Simulation summary

## LaNiRhGaSn (P4/nmm)
DFT-r2SCAN results
states at the Fermi level per eV per atom of its element (La 5d): 0.96
states at the Fermi level per eV per atom of its element (La 4f): 0.10
states at the Fermi level per eV per atom of its element (Ni 3d): 0.89
states at the Fermi level per eV per atom of its element (Rh 4d): 0.61
states at the Fermi level per eV per atom of its element (Ga 4s): 0.050
states at the Fermi level per eV per atom of its element (Ga 4p): 0.64

## tetragonal Mg3Pd12Pt (P4/mmm)
DFT-r2SCAN results
states at the Fermi level per eV per atom of its element (Pd 4d): 1.24
states at the Fermi level per eV per atom of its element (Pt 5d): 1.80

## monoclinic ScHf4Ti (C2)
DFT-r2SCAN results
states at the Fermi level per eV per atom of its element (Sc 3d): 0.53
states at the Fermi level per eV per atom of its element (Hf 5d): 0.51
states at the Fermi level per eV per atom of its element (Ti 3d): 0.89

## Ca4Cu2Au5 (P2/m)
DFT-r2SCAN results
states at the Fermi level per eV per atom of its element (Ca 3d): 0.28
states at the Fermi level per eV per atom of its element (Cu 3d): 0.069
states at the Fermi level per eV per atom of its element (Au 5d): 0.041

## tetragonal PrMn2Si2 (I4/mmm)
DFT-r2SCAN results
states at the Fermi level per eV per atom of its element (Pr 5d): 0.53
states at the Fermi level per eV per atom of its element (Mn 3d): 0.84
states at the Fermi level per eV per atom of its element (Si 3p): 0.24

## orthorhombic TmCoGe2 (Cmcm)
DFT-r2SCAN results
states at the Fermi level per eV per atom of its element (Tm 5d): 0.41
states at the Fermi level per eV per atom of its element (Co 3d): 0.68
states at the Fermi level per eV per atom of its element (Ge 4s): 0.031
states at the Fermi level per eV per atom of its element (Ge 4p): 0.19

## orthorhombic MgGa (Pmma)
DFT-r2SCAN results
states at the Fermi level per eV per atom of its element (Ga 4s): 0.10
states at the Fermi level per eV per atom of its element (Ga 4p): 0.38

## monoclinic CaAgAl4 (C2/m)
DFT-r2SCAN results
states at the Fermi level per eV per atom of its element (Ca 3d): 0.37
states at the Fermi level per eV per atom of its element (Ag 4d): 0.065
states at the Fermi level per eV per atom of its element (Al 3p): 0.34

## Zr6Co5Ru (Cmmm)
DFT-r2SCAN results
states at the Fermi level per eV per atom of its element (Zr 4d): 0.66
states at the Fermi level per eV per atom of its element (Co 3d): 0.22
states at the Fermi level per eV per atom of its element (Ru 4d): 0.19

## Y2InSi2 (Pbam)
DFT-r2SCAN results
states at the Fermi level per eV per atom of its element (Y 4d): 0.41
states at the Fermi level per eV per atom of its element (In 5s): 0.12
states at the Fermi level per eV per atom of its element (In 5p): 0.18
states at the Fermi level per eV per atom of its element (Si 3p): 0.13

## Hf2InB2 (Cmmm)
DFT-r2SCAN results
states at the Fermi level per eV per atom of its element (Hf 5d): 0.47
states at the Fermi level per eV per atom of its element (In 5s): 0.039
states at the Fermi level per eV per atom of its element (In 5p): 0.19
states at the Fermi level per eV per atom of its element (B 2p): 0.097

## CaHfBi2 (R3m)
r2SCAN+rVV10 results
states at the Fermi level per eV per atom of its element (Ca 3d): 0.16
states at the Fermi level per eV per atom of its element (Hf 5d): 0.47
states at the Fermi level per eV per atom of its element (Bi 6s): 0.002
states at the Fermi level per eV per atom of its element (Bi 6p): 0.15

## tetragonal Ba2MgAu3Zn4 (P-4m2)
DFT-r2SCAN results
states at the Fermi level per eV per atom of its element (Ba 5d): 0.78
states at the Fermi level per eV per atom of its element (Au 5d): 0.052
states at the Fermi level per eV per atom of its element (Zn 3d): 0.004

## Nb3Mo2Ir (Cmmm)
DFT-r2SCAN results
states at the Fermi level per eV per atom of its element (Nb 4d): 0.31
states at the Fermi level per eV per atom of its element (Mo 4d): 0.39
states at the Fermi level per eV per atom of its element (Ir 5d): 0.43

## hexagonal DyMgIn (P-62m)
DFT-r2SCAN results
states at the Fermi level per eV per atom of its element (Dy 5d): 0.26
states at the Fermi level per eV per atom of its element (In 5s): 0.001
states at the Fermi level per eV per atom of its element (In 5p): 0.087

## tetragonal Ta4CuSi (I422)
DFT-r2SCAN results
states at the Fermi level per eV per atom of its element (Ta 5d): 0.65
states at the Fermi level per eV per atom of its element (Cu 3d): 0.18
states at the Fermi level per eV per atom of its element (Si 3p): 0.066